Compound & Space group & Theory & Remark & Energy of formation [eV/atom] \\
\hline
Ba1 Bi1 La1 Mg1 O5 & #44 & TPSS & doubtful: it includes the strain energy of another functional's geometry & -2.52 \\
Hf1 N4 Se2 Ti3 & #8 & PET-OMat-S (machine-learned potential) & - & -1.39 \\